## Cd2ZnSe3 (cadmium zinc selenide) (I-4m2), at p = 1.5 GPa
DFT (PBEsol) results
V/N: 25.5 Å^3/atom

## TaZr2CN2 (Imm2)
DFT-LDA results
DOS within ~0.2 eV of EF: 0.312 states/eV per atom

## foordite tin niobate
DFT (r2SCAN) results
remark: without LO-TO splitting
highest-frequency Γ mode without LO–TO splitting: 894 cm-1

## K3LuNb2O8 (potassium lutetium niobium oxide) (P-3m1)
MACE-MPA-0 (machine-learned potential) results
ΔHf: -2.75 eV/atom

## Li4AgCl5 (lithium silver chloride) (R3m), -1% [1-100] uniaxial strain
DFT (r2SCAN) results
V/N: 21.5 Å^3/atom

## Cd5Hg2S6Se (Imm2)
r2SCAN-L results
electron effective mass: 0.09 m0

## intermetallic Sc2FeRuIn2 (Amm2), +3.6% [100] uniaxial strain
hybrid DFT (HSE06) results
remark: without LO-TO splitting
highest-frequency Γ mode without LO–TO splitting: 290 cm-1

## AgHgAlTe3 (silver mercury aluminum telluride) (Cm)
hybrid DFT (HSE06) results
calculated Eg: 0.91 eV